Computed values

PW6B95-D3(BJ)//ωB97X-D3(BJ) gives gaseous Pt(MeCp)(NH2)3 (remark: a ground state's spin is unsure) a spin-splitting energy E(S = 1) − E(S = 0) of 24.5 kJ mol⁻¹.
r2SCAN-D4//ωB97X-D3(BJ) predicts that gaseous RuH(CH3O)Cl2(CO)2 has a spin-splitting energy E(S = 1) − E(S = 0) of 18.6 kJ mol⁻¹.
PBE0-D3(BJ)//ωB97X-D3(BJ) predicts that gaseous RhClI2 (remark: a ground state's spin is unsure) has a spin-splitting energy E(S = 1) − E(S = 0) of -0.8 kJ mol⁻¹.
PW6B95-D3(BJ)//ωB97X-D3(BJ) predicts that gaseous Rh(CH3O)3 has a spin-splitting energy E(S = 1) − E(S = 0) of 28.9 kJ mol⁻¹.